Calculated properties

1. Ca2GaIn8 in P4/mmm, no. 123: DFT (r2SCAN) electronic DOS in a window of about ±0.4 eV centered on the Fermi energy 0.432 states/eV per atom
2. ordered Cu2Te0.5Se2.5 in Pmmn, no. 59, P substituting for Se (P_{Se}) (next to 4 Cu), 1 in 20: hybrid DFT (HSE06) electronic DOS in a window of about ±0.4 eV centered on the Fermi energy 0.449 states/eV per atom
3. Pd4Si4Sr, film, in (100) orientation,, about 8 Å thick (on the ordered crystal's own axes): HSE12s+SOC computed E_g 0.0 eV
4. BaZn, film, in (110) orientation,, about 11 Å thick, with La for the outermost Ba: DFT-PBEsol work function φ 3.2 eV
5. MnPt3Si4Sr2 in P-4m2, no. 115, Ga substituting for Si (Ga_{Si}) (site 3 of 3), 6.25% Ga: DFT (r2SCAN) electronic DOS in a window of about ±0.4 eV centered on the Fermi energy 0.438 states/eV per atom, spin polarization near the Fermi level 1.86 %, total magnetization of the cell 13.26 μ_B, largest atomic spin magnetic moment 3.587 μ_B
6. Zr2RhAu6 in C2/m, (001) surface, 18.7 Å film: DFT-PBEsol work function φ 4.7 eV
7. CuMn4Ti5 in P4/mmm, no. 123: DFT (r2SCAN) (remark: doubtful) lattice parameter along the a axis 3.013 Å, unit cell dimension c 15.20 Å, theoretical density 6.293 g cm⁻³, average nearest-neighbor distance ⟨d_NN⟩ 2.591 Å, closest atom–atom distance 2.550 Å
8. CsAcS2 in R-3m, (11-20) surface, 8.9 Å film: hybrid DFT (HSE06) EA 1.5 eV
9. Pt3Si in C2/m: r2SCAN+rVV10 electronic DOS in a window of about ±0.4 eV centered on the Fermi energy 0.311 states/eV per atom
10. AsIn3P2 in C2, no. 5: PET-OMAD-S (machine-learned potential) Debye temperature from elastic constants 269.4 K
11. Lu5OSi3 in Fmmm, no. 69, neutral vacant O site (Va_{O}), 36-atom cell: hybrid DFT (HSE06) electronic DOS in a window of about ±0.4 eV centered on the Fermi energy 0.501 states/eV per atom
12. wadsleyite-type zinc orthosilicate, Ge substituting for Si (Ge_{Si}), 1 in 4: DFT-PBEsol substitution energy 3.2 eV
13. Al9CoMo2 in P1, no. 1, neutral vacant Al site (Va_{Al}) (site 1 of 5), 36-atom cell, from the pure elements: DFT (LDA) (remark: doubtful: it includes the strain energy of another functional's geometry) formation energy 1.5 eV
14. Al2NTi6 in Fm-3m, no. 225, Zr substituting for Ti (Zr_{Ti}), 1 in 24: DFT-PBEsol substitution energy 0.2 eV
15. chalcopyrite silver indium disulfide, Lu substituting for Ag (Lu_{Ag}), 25% Lu: WC largest atomic spin magnetic moment 0.002 μ_B
16. PtTe in R-3m, Ca substituting for Pt, 7.14% Ca: r2SCAN+SOC electronic DOS in a window of about ±0.4 eV centered on the Fermi energy 0.508 states/eV per atom